compound & system & method & remark & result \\
\hline
hydroxylated wurtzite ZnO(10-10) with 3.0 terminal OH, 3.0 bridging OH and 3.0 H2O per nm² & reaction O-H* + WF6 → O-WF5* + HF (first ligand exchange), 1.34 nm² surface cell & RPBE//r2SCAN+rVV10 & r2SCAN+rVV10 missed its lab check on barriers; other bonds change too & activation barrier (from the adsorbed state) 0.71 eV; transition-state energy (relative to the separated reactants) 0.47 eV; reverse barrier (from the adsorbed products) 0.58 eV; overall barrier (largest rise from any state to a later one, desorption included) 0.71 eV \\
H-saturated diamond(100)-(2×1) dimer rows, one H per dimer atom & etch step H2O2(g) → H2O (near the surface, with no covalent bond to it) + O (on a further C and a further H), with the surface's C-H parted (the first reaction of H2O2 near the C-C dimer bond of (*C)2(*CH)CH), 1.01 nm² surface cell & rev-vdW-DF2//r2SCAN+rVV10 & r2SCAN+rVV10 missed its lab check on barriers; another bond may react more easily; its electronic state is in doubt & activation barrier (from the adsorbed state) 1.22 eV; transition-state energy (relative to the separated reactants) 1.07 eV; reverse barrier 4.04 eV; overall barrier (largest rise from any state to a later one) 1.22 eV \\
β-Si3N4(0001) with surface group densities of 6.0 nm⁻² for OH and 6.0 nm⁻² for NH & etch step (*N)2(*NH)SiF + HF(g) → (*N)2SiF2···*NH2 (HF adding across the Si-N back bond (to *NH)), 1.50 nm² surface cell & HSE06-D3(BJ)//r2SCAN+rVV10 & r2SCAN+rVV10 missed its lab check on barriers; the surface is metastable, as it has a lower form & activation barrier (from the adsorbed state) 1.41 eV \\
α-cristobalite SiO2(101) slab with 4.9 single Si–OH groups per square nanometer of surface & reaction O-H* + SiI4 → O-SiI3* + HI (first ligand exchange), 1.63 nm² supercell & HSE06-D3(BJ)//r2SCAN+rVV10 & r2SCAN+rVV10 missed its lab check on barriers & activation barrier (from the adsorbed state) 1.10 eV; transition-state energy (relative to the separated reactants) 0.21 eV; reverse barrier (from the adsorbed products) 1.33 eV; overall barrier (largest rise from any state to a later one, desorption included) 1.10 eV \\
a-InGaZnO4 slab with a surface OH concentration of 6.9 per nm² & reaction O-H* + Zr(NMe2)4 → O-Zr(NMe2)3* + HNMe2 (first ligand exchange), 1.16 nm² supercell & r2SCAN+rVV10 & this method missed its lab check on barriers; no saddle was found; one patch of a glass that a learned potential made; the barrier from the intact adsorbed state is unknown & activation barrier (from the start of the path) 0.00 eV \\
clean Si(001)-(2×1) & reaction AsH2C(CH3)3(g) → AsHC(CH3)3* + H* (dissociative adsorption) at neighbouring atoms of two dimers in one row (bare Si and bare Si), 2.36 nm² surface cell & RPBE//r2SCAN+rVV10 & r2SCAN+rVV10 missed its lab check on barriers; the path was followed in a higher electronic state & activation barrier (from the adsorbed state) 0.16 eV \\
bare InAs(110) & reaction NH3 → NH2* + H* (dissociative adsorption), 1.57 nm² cell & r2SCAN+rVV10 & this method missed its lab check on barriers & activation barrier (from the adsorbed state) 2.14 eV; transition-state energy (relative to the separated reactants) 0.98 eV; reverse barrier 0.44 eV \\
hydrogen-passivated (2×1) reconstruction of the germanium (001) surface, outside the reaction site & reaction Ga(C2H5)2* → GaH(C2H5)* + C2H4(g) (β-hydride elimination; the group's β H atom goes to the Ga atom that bore the alkyl) at the two atoms of one dimer (Ge-Ga(C2H5)2 and Ge-H), 2.56 nm² surface cell & ωB97M-V//r2SCAN+rVV10 with a CCSD(T) cluster correction & not checked against measurements & activation barrier 1.53 eV; reverse barrier (from the adsorbed products) 0.65 eV; overall barrier (largest rise from any state to a later one, desorption included) 1.53 eV \\
dimerized Si0.5Ge0.5(100)-(2×1) with all dimer atoms singly capped by chlorine & etch step (*Si)2(*SiCl)GeCl + H(g) → (*Si)(*SiCl)GeHCl + *Si• (H• breaking the Ge-Si back bond, from the Ge side), initial Ge coordination: Cl at 2.16, Si at 2.40, Si at 2.41, Si at 2.46 Å, bond broken: 2.41 Å, lateral cell area 1.22 nm² & r2SCAN+rVV10 & this method missed its lab check on barriers; for an etchant aimed at that atom, though a free one may go elsewhere; no saddle was found; one random arrangement of the alloy; semilocal DFT tends to lower or remove radicals' barriers & activation barrier (from the start of the path) 0.00 eV \\
adsorbate-free Nb(110) & reaction N2H4 → NHNH2* + H* (dissociative adsorption), 1.23 nm² surface cell & r2SCAN+rVV10 & this method missed its lab check on barriers & activation barrier (from the adsorbed state) 0.37 eV; transition-state energy (relative to the separated reactants) -1.36 eV; reverse barrier 1.71 eV \\
hydroxylated α-phase Al2O3(0001) at 15.3 bridging OH per nm² & reaction O-H* + O-Mg(OH)* → (O)2Mg* + H2O (condensation; following O-H* + MgCp2 → O-Mg(C5H5)* + CpH and then O-Mg(C5H5)* + H2O → O-Mg(OH)* + CpH; the grafted Mg is bonded to one O and two OH of the surface), 1.37 nm² supercell & HSE06-D3(BJ)//r2SCAN+rVV10 & not checked against measurements & activation barrier 0.30 eV; reverse barrier (from the adsorbed products) 0.02 eV; overall barrier (largest rise from any state to a later one, desorption included) 1.30 eV \\
clean (110) surface of IrO2 & etch step SF6(g) → 3 F (each on 1 Ir) + SF3 (on 1 O) (SF6 breaking its S-F bond), 1.20 nm² surface cell & RPBE//r2SCAN+rVV10 & not checked against measurements; a structure isn't fully relaxed & activation barrier (from the adsorbed state) 0.14 eV; transition-state energy (relative to the separated reactants) 0.53 eV; overall barrier (largest rise from any state to a later one) 0.53 eV \\
hydroxylated monoclinic ZrO2 (-111) surface with terminal OH, bridging OH and H2O at 2.3, 2.3 and 2.3 nm⁻² & etch step *Zr + *OH + HI(g) → *Zr-I + H2O(g) (HI turning OH into H2O), 1.33 nm² surface cell & r2SCAN+rVV10 & not checked against measurements; no saddle was found & activation barrier (from the start of the path) 0.00 eV; overall barrier (largest rise from any state to a later one, desorption included) 1.19 eV \\
4H-SiC(0001):H (1 H per top Si) & etch step (*C)SiF3 + HF(g) → *CH + SiF4(g) (HF breaking the last Si-C back bond; once the site has reacted with 2 HF), 0.98 nm² surface cell & rev-vdW-DF2//r2SCAN+rVV10 & r2SCAN+rVV10 missed its lab check on barriers; a higher saddle may lie on the way; on the hexagonally stacked one of this polytype's two terraces; other bonds change too; the saddle covers only a later part of the step & activation barrier (from the adsorbed state) 1.27 eV; transition-state energy (relative to the separated reactants) 1.07 eV \\